Simulation summary

Task: estimate the r2SCAN result for cubic K₂LiCuH₆ (Fm3̄m).
Answer: density of H s states at the Fermi level 0.170 per eV per atom of any kind

Task: estimate the r2SCAN result for ZrCu (Cm).
Answer: volume 17.4 Å³ per atom

Task: estimate the r2SCAN+rVV10 result for monoclinic BaBiTeS₂ (Pm).
Answer: calculated least direct gap 0.37 eV

Q: What does r2SCAN+rVV10 give for RbK3Ni2C4 (P-3m1)?
A: The shear modulus is 17 GPa and the Young's modulus is 46 GPa.

Task: estimate the r2SCAN result for tetragonal Ta₄Mn₂Zn₁₃ (P4mm) (remark: the magnetic order is undecided).
Answer: largest atomic moment 3.67 μB, magnetisation 0.00 T, size of the spin polarisation at Fermi level 0.0 % and lead of parallel spins over the best other order -4 meV per magnetic atom

Q: What does r2SCAN+rVV10 give for monoclinic Rb₂NaAu₃Bi₂ (C2/m)?
A: The shear modulus is 10 GPa and the Young's modulus is 27 GPa.

Task: estimate the r2SCAN+rVV10 result for orthorhombic NaAg₄P₂ (Cmmm).
Answer: volume 17.8 Å³ per atom

Task: estimate the HSE06 result for half-Heusler YPdSb (F-43m).
Answer: calculated band gap 0.44 eV

Q: What does PBE give for orthorhombic La₂VTe₄ (Pbam)?
A: The energy of formation is -1.13 eV per atom.

Task: estimate the PBE result for orthorhombic YScAl₂O₆ (Pmc2₁).
Answer: density 4.71 g/cm³, energy above competing phases 54 meV/atom and cohesive energy 6.64 eV/atom

Q: What does r2SCAN+D4 give for ClO2 (Pbca)?
A: The calculated least direct gap is 1.00 eV.

Q: What does r2SCAN+rVV10 give for monoclinic Na₂TcI₆ (C2/m)?
A: The energy of formation is -0.70 eV per atom.